First-principles data

AlCl3* → AlCl2* + Cl*, Al/Sc-terminated Al3Sc(111), 2.5 acac nm⁻² precoverage, 2.03 nm² cell, acac: acetylacetonate by harmonic transition-state theory on rev-vdW-DF2 (remark: this method missed its lab check on clean surfaces' barriers; the barrier may be too high, as the path starts above the reactants' lowest state; may be too fast, as any rise to the separated fragments isn't counted) → log10(sr) at 300 °C, with sr the reactive sticking coefficient without blocking by the layer 0.0
Al(N(CH3)2)(C2H5)2 adsorbate on the Al-terminated ZrAl3(110) surface (D0₂₃ structure) by optB88-vdW//rev-vdW-DF2 (remark: the same calculation in rev-vdW-DF2 missed its lab check; some starts fell apart, so it may be short-lived) → adsorption energy E_ads (negative = bound) -2.13 eV, formation energy relative to Al(s), CH4(g), NH3(g) and H2(g) 2.09 eV
a shorted capacitor of polar (Pca21) Hf0.5Zr0.5O2 (001) between Ti-ended TiN(111) electrodes, 8 cation planes thick, ordered alloy, rock-salt TiN strained to fit the film, abrupt single-domain model, polarization counted from cubic fluorite, with Ta in place of all the outermost cations and 1/2 O added for each outermost cation at its top interface, polarized away from the top interface, at the interface that the polarization points toward by r2SCAN+rVV10 (remark: not checked against measurements; the film became distorted at an interface; the film reconstructed here) → interfacial O–Ti contact density (O in the film, Ti in the electrode) 22.7 per nm², shortest O(film)–Ti(electrode) distance 2.08 Å, mean interfacial bond length between film O and electrode Ti 2.18 Å, interfacial Hf–Ti contact density (Hf in the film, Ti in the electrode) 11.4 per nm², shortest Hf(film)–Ti(electrode) distance 2.87 Å, mean interfacial bond length between film Hf and electrode Ti 3.19 Å
amorphous In-Zn oxide (In:Zn = 2:1), O atom (neighbours Zn at 1.98 Å (which has 4 O), In at 2.20 Å (6 O), In at 2.26 Å (5 O), Zn at 2.27 Å (5 O)), defect-free, quenched sample 4, 1 eV broadening, energy scale calibrated to ZnO's measured peak by r2SCAN with a full core hole (remark: not checked against measurements; a learned potential made the glass) → O K-edge σ_abs at peak 1 of 3 1.19 Mb, absolute height of the 2nd of 3 peaks in the oxygen K-edge absorption spectrum 0.76 Mb, oxygen K-edge X-ray absorption cross section at peak 3 of 3 0.34 Mb
amorphous indium gallium oxide with an atomic In:Ga ratio of 1:1, nearest metal to an H on metal at an O vacancy holding one H (charge -1; with two electrons trapped on metals) by HSE06 ΔSCF on r2SCAN geometries (remark: not checked against measurements; a learned potential made the glass; most sites may ionize in a larger cell; some sites aren't minima in HSE06; most sites are probably less stable than at charge +1) → In 3d ΔBE spread (1σ over the 12 selected sites that are In) 0.25 eV
hexagonal lanthanum oxide, substitutional Cu impurity at the La site, charge -1, spin 1/2, about Cs symmetry, nucleus: La with 7 O at 2.35 to 2.77 Å, 3.31 Å from the atom with the most spin, mean of 2 alike by HSE06 → spin density integrated over the atom's Voronoi cell -0.001 electrons, integrated d spin density inside the atomic PAW sphere -0.001 electrons
GeSe (amorphous), reaction Ge-Ge + H2 → Ge-H + H-Ge of one molecule with one Ge-Ge bond, at one 2.5 Å bond picked for a low product, with the attacked Ge bonded to 3 Se and 1 Ge, and the leaving Ge to 4 Ge at angles of 82°, 107° and 112° to the bond by rev-vdW-DF2 on r2SCAN+rVV10 geometries (remark: barely checked against measurements; a learned potential made the glass; probably about 0.2 eV too low, to judge by coupled cluster on molecules) → energy of the activated complex relative to the free gas and the bare glass 1.81 eV, ΔE‡ relative to the molecule's lowest minimum beside the bond 1.41 eV
disilicon dinitride oxide [#36], substitutional C impurity at the N site, μ_tot(q = +1) = 0 μB, μ_tot(q = 0) = 1 μB by HSE06 + one-dimensional multiphonon theory (remark: a lower electronic state was found; such values missed their lab check badly, and real capture can be far faster) → direct multiphonon hole capture cross-section at room temperature, charge state 0 2.8e-16 cm², direct multiphonon hole capture cross-section at 150 K, charge state 0 1.8e-16 cm², direct multiphonon hole capture cross-section at 450 K, charge state 0 4.5e-16 cm², hole capture coefficient Cp at room temperature by direct multiphonon capture, initial charge state 0 2.2e-09 cm³/s, thermal activation energy of σp near 300 K, hole capture by the defect in charge state 0 0.03 eV
2L-WS2 on 1L-MoS2 (AbA CaC AcA stacking, lettered from the bottom), atomic planes listed from the bottom, A/B/C for anions, layers strained to share one in-plane unit cell by rev-vdW-DF2 (remark: not checked against measurements; this method probably binds layers somewhat too strongly) → interlayer binding energy Eb per interface 22.65 meV/Å²
SiH3CH3* → CH3* + SiH3* on the Co/Si-terminated CoSi(100) surface with 20.5 preadsorbed Co atoms/nm², in-plane cell area 1.17 nm² by rev-vdW-DF2 (remark: this method missed its lab check on clean surfaces' barriers; an adsorbed state may be short-lived; the path may rise further; only an estimate, as no saddle converged; further bonds break past the saddle) → transition-state energy relative to the separately adsorbed products 0.72 eV
Si-doped anatase TiO2 (I41/amd) with 6.25% of the Ti sites substituted (1.8×10²¹ cm⁻³), periodic charge-neutral doping, pristine r2SCAN lattice constants, SOC not included by r2SCAN (remark: the same calculation in HSE06 missed its lab check; other states lie between the host-like edges) → calculated Eg(doped) − Eg(undoped), taken between host-like band edges 0.007 eV
a-HfO2 on a-InGaZnO4, O vacancy (charge +2; 3.7 Å into the amorphous HfO2 from the interface; nearest its centre are O at 1.3 Å, Hf at 2.0 Å and O at 2.1 Å) in a stack by PBEsol on HSE06 geometries (remark: atoms' shifts narrowly missed their lab check; one small model of the interface; includes a wider rearrangement of the stack) → defect-induced initial-state ΔEB(Hf 4f) for one atom at a distance of 3.3 Å from the defect center 0.36 eV, defect-induced initial-state ΔEB(Hf 4f) for one atom at a distance of 3.4 Å from the defect center 0.36 eV, defect-induced initial-state ΔEB(O 1s) for one atom at a distance of 3.6 Å from the defect center 0.21 eV, defect-induced initial-state ΔEB(O 1s) for one atom at a distance of 3.7 Å from the defect center 0.21 eV
OH/H-terminated Si(100)-(2×1) (one of each per dimer, all OH on the same side of the dimer row), N atom (in a molecule with no bond to the surface; bonded to H, C and N; donating an H bond to O) of intact adsorbed 1,2,4-triazole, coverage = 0.85/nm2 by PBEsol ΔSCF on r2SCAN+rVV10 geometries (remark: the surface is metastable, as it has a lower form) → binding energy Eb of the nitrogen 1s level with respect to the vacuum level of the surface without adsorbates (calibrated to one measured line) 405.94 eV
N_O point defect close to the interface of amorphous SiO2 on amorphous InGaZnO4, 6.5 Å deep in the a-InGaZnO4 layer measured from interface 1, bonded to 1 Ga, 1 In and 1 Zn by r2SCAN (remark: one site in one model; includes a wider rearrangement of the stack; not converged with the cell's size; an unsure charge correction; the same calculation in HSE06 missed its lab check) → effective Hubbard correlation energy U of the defect at charge +3 -0.61 eV
near-interface O interstitial in the m-ZrO2(001)/a-SiO2 stack, 3.6 Å into the monoclinic ZrO2 from interface 1, bonded to 1 O + 3 Zr at charge +2, bonded to 3 Zr at charge -2 by HSE06 (remark: one site in one model; a metastable level; includes a wider rearrangement of the stack; the defect moves or rebonds away from this site; its depth differs with its charge; this method missed its lab check) → height of the -1/-2 charge-state transition level above the valence band maximum of monoclinic ZrO2 0.79 eV, (-1/-2) defect level below EC of monoclinic ZrO2 4.42 eV, -1/-2 trap level above the valence band edge of amorphous SiO2 1.34 eV, trap depth below the conduction band of amorphous SiO2, -1/-2 transition 6.13 eV
a-SiO2 with F coverage of 4.1 nm⁻², C atom (bonded to 2 H and 2 C; one of 2 alike) of intact adsorbed BuNH2, coverage = 0.69/nm2 by r2SCAN ΔSCF on r2SCAN+rVV10 geometries (remark: not checked against measurements; one small patch, and a learned potential made the glass; the surface is metastable, as it has a lower form) → core-level C 1s binding-energy shift (relative to C bonded to 2 H and 2 C in gaseous BuNH2, a mean over 2 such atoms) 0.62 eV, initial-state part of the C 1s shift (relative to C bonded to 2 H and 2 C in gaseous BuNH2, a mean over 2 such atoms) 1.16 eV, final-state (screening) part of the C 1s shift (relative to C bonded to 2 H and 2 C in gaseous BuNH2, a mean over 2 such atoms) -0.54 eV
conversion of surface-bound cyclo[C(O)CCHCHCHCH] to cyclo[C(O)CCCHCHCH] by O adatoms, with OH* as co-product, on Ir(100) by harmonic transition-state theory on RPBE//rev-vdW-DF2 (remark: the barrier may be too low, as DFT didn't follow the whole path) → log10 k_fwd (s⁻¹ per site, unit coverages) at 200 °C 2.6, log10 k_fwd (s⁻¹ per site, unit coverages) at 300 °C 4.4, log10 k_fwd (s⁻¹ per site, unit coverages) at 400 °C 5.6, log10 of the reverse rate constant in s⁻¹ at 300 °C, per site at unit coverages 1.9
4H-silicon carbide [#186], Ag interstitial, 4H polytype, charge 0, spin 1/2, about Cs symmetry, nucleus: C with 4 Si at 1.88 to 1.90 Å, 2.88 Å from the atom with the most spin, mean of 2 alike by PBEsol on HSE06 geometries (remark: this charge is never the stable one) → isotropic ¹³C hyperfine coupling constant 12.5 MHz, ¹³C anisotropic hyperfine parameter b (A∥ = a + 2b) 2.75 MHz, spin density integrated over the atom's Voronoi cell 0.034 electrons
Si in place of Ni at the metastable CSL interface of NiAl (110) and N-terminated wurtzite (B4) AlN (000-1), Γ = 1/0.93 atoms/nm², 8:11 interface supercell, twisted by 12.4°, AlN lattice strained 3.7% and -2.7% by PBEsol (remark: not checked against measurements; an idealized interface, with no sites tried inside the AlN; the clean interface may be only metastable) → E_seg,min (from a substitutional site in bulk NiAl, negative if bound) -2.57 eV
m-hafnium oxide, pair made of a substitutional Y impurity at the Hf site and a substitutional Mg impurity at the Hf site, charge -1, atom: Mg with 7 O at 2.03 to 2.29 Å, part of the defect by r2SCAN → QTAIM atomic charge of Mg in the ground state 1.71 e
tantalum-doped α-Ga2O3, R-3c, with Ta substituting for 1.56% of the Ga atoms (6.5×10²⁰ /cm³), neutral dopant array, unrelaxed cell (undoped r2SCAN lattice), site symmetry 1, SOC off by LAK on r2SCAN geometries (remark: not checked against measurements; another form is close in energy, and other methods may prefer it) → magnetic moment per dopant atom 1.03 μ_B, Ta local moment 0.73 μ_B, magnetic moment on the atoms neighboring Ta 0.03 μ_B
oxygen vacancy near the Al2O3/In0.5Ga0.5As(110) interface, 2.5 Å into the amorphous Al2O3 from interface 2, the lower (110) face of In0.5Ga0.5As against Al2O3, at a site bonded to 3 Al by HSE06 (remark: one site in one model; includes a wider rearrangement of the stack; not converged with the cell's size; a lower structure may be missing; this method missed its lab check) → defect transition level (+2/0) above EV of In0.5Ga0.5As 0.12 eV, thermodynamic transition level (+2/0), energy below the conduction band edge of In0.5Ga0.5As 0.40 eV, +2/0 trap level above the valence band edge of amorphous Al2O3 3.53 eV, trap depth below the conduction band of amorphous Al2O3, +2/0 transition 1.91 eV
BN [F-43m], Fe on B's site, net spin 0 μB at charge +1 and 1 μB at charge 0, in a metastable form at charge 0 by HSE06 (remark: a lower electronic state was found; such energies were too low in their lab check) → classical (Franck-Condon) emission energy for radiative electron capture at charge +1 3.21 eV, vertical photoionization energy for electron emission from charge state 0 4.39 eV, vertical emission energy for radiative capture of a hole by the defect in charge state 0 1.40 eV, vertical optical transition energy for hole ionization at q = +1 2.58 eV
O2* splitting into 2 O* on Ru(10-15) precovered with 1.2 dmbd per nm², 1.69 nm² cell, dmbd: 2,3-dimethylbutadiene by RPBE//rev-vdW-DF2 → transition-state energy relative to the separately adsorbed products 3.55 eV